Calculated properties

compound  symmetry  system  experimental value  functional  remark  result
AlN3Sc2  P-3m1, no. 164  -  -  DFT-LDA  -  calculated widest gap near the Fermi level 0.277 eV; calculated gap between filled and empty levels 0.277 eV
H2NaO2Rb  Pm, no. 6  F dopant on an O site (5-fold site), 12.5% F-doped, at a (001) biaxial strain of +1% (ordered structure's axes)  -  GGA-PBE  -  calculated widest gap near the Fermi level 1.816 eV; calculated gap between filled and empty levels 0.000 eV
L10 FeNi  -  -  FeNi (tetrataenite, P4/mmm): density 8.28 g/cm³  GGA-PBE  -  density 8.410 g/cm³; mean distance to the nearest neighbour 2.514 Å; mean distance from Ni to its 12 nearest neighbours 2.519 Å; mean distance from Fe to its 12 nearest neighbours 2.519 Å
BInPSb  R3m, no. 160  neutral B vacancy, 28-site supercell, all Δμ = 0 relative to the elemental phases  -  PW91  doubtful: it includes the strain energy of another functional's geometry  formation energy 0.62 eV
SSeW  P-6m2, no. 187  Br dopant on a Se site (site 2 of 2), 1 of 16 replaced  -  r2SCAN+D3(BJ)  -  substitution energy 1.30 eV
C3Hf2Ti  P-3m1, no. 164  (10-10) face, 8.3-Å-thick slab  -  GGA-PBEsol  -  density of states within about 0.2 eV of the Fermi level 0.543 states/eV per atom
MgTe (magnesium telluride)  F-43m, no. 216  (110) face, 16.1-Å-thick slab  -  rSCAN  -  electron affinity 3.23 eV
rhombohedral aluminum carbide  -  neutral C vacancy (5-fold site), +1.5% biaxial strain in the (0001) plane, 49-atom supercell  -  GGA-PBEsol  -  mean outward shift of the defect site's first shell of neighbours 0.015 Å; largest shift of a host atom 0.206 Å
CSnZr2 MAX phase  -  B dopant on a C site, 1 of 8 replaced  -  r²SCAN  doubtful  substitution energy 0.84 eV
CdSnTe3  R3m  (11-20) surface, 4.4 Å film  -  GGA-PBEsol  -  calculated smallest direct gap 1.175 eV
3R-MoSSe  R3m, no. 160  Sb dopant on a Se site, Sb doping level: 8.33%  -  PBE+D3(BJ)  -  lattice constant a 3.233 Å; lattice constant c 18.26 Å; mean distance from the doped site to its 3 nearest neighbours 2.739 Å; change in volume per atom -0.073 %
C49 titanium disilicide  -  (001) face, 3.6-Å-thick slab  TiSi2 (Fddd): work function 3.95 eV  GGA-PBEsol  -  work function 4.39 eV
GaInSeTe  P3m1, no. 156  neutral Se vacancy (next to 3 Ga), cell size N_atoms = 32  -  PBE+D3  -  calculated widest gap near the Fermi level 0.218 eV; calculated gap between filled and empty levels 0.062 eV
InGaS2  P3m1  sheet, 1 layer  -  PBE+D3(BJ)  doubtful  electron affinity 4.20 eV
LiNa2O6Rh3  C2/m, no. 12  -  -  r²SCAN  -  calculated smallest direct gap 1.861 eV
CNNb2  R-3m, no. 166  (10-10) face, 4.5-Å-thick slab  -  GGA-PBE  -  work function 4.25 eV